{"compound": "pristine RuAl(110)", "system": "surface Ru atom (bonded to 6 Al and 4 Ru, and to 3 C of the adsorbate; 0.2 Å above the adsorbate-free surface's top heavy atom) beside reacted MgCp2 (split into C5H5Mg (on Al and Ru) and C5H5 (on Ru)), adsorption density 1.00 nm⁻²", "method": "r2SCAN ΔSCF on r2SCAN+rVV10 geometries", "remark": "its lab check passed, but had no case like this; other products may be lower", "binding energy offset of the ruthenium 3d5/2 photoemission peak from the substrate's own peak [eV]": 0.64, "initial-state contribution to the Ru 3d5/2 core-level shift relative to the substrate peak [eV]": 0.53, "ΔBE_final(Ru 3d5/2) vs. substrate peak [eV]": 0.11}